Formula; Symmetry; Functional; Remark; Energy of mixing from AgBiOS and AgSbOS in the P4/nmm structure [meV/atom]
BiAg4Sb3O4S4; I4mm; r²SCAN+D3(BJ); doubtful: the cell and its end members may not have kept one structure; -8.711